Calculated properties

formula	space group	functional	result
CeFeGeH2	P63/mmc, no. 194	r²SCAN	largest spin moment within a sphere 1.83 μB; best other order less best altermagnet -90 meV per magnetic atom
GdPtF7	P21/c, no. 14	r²SCAN	largest spin moment within a sphere 6.84 μB; best other order less best altermagnet 0.0 meV per magnetic atom
CrMnPd6	P4/mmm	r²SCAN	largest spin moment within a sphere 4.21 μB
NaTi8O13	P1, no. 1	r2SCAN+U	largest spin moment within a sphere 0.65 μB